Computed values

- InP (indium phosphide), Pt in an interstitial position, charge state q = 0: r2SCAN (remark: rough, as an atom is too loosely held to be harmonic) on-site force constant of Pt (softest direction) 2.9 eV/Å², on-site force constant of Pt (intermediate direction) 7.6 eV/Å², on-site force constant of Pt (stiffest direction) 8.4 eV/Å²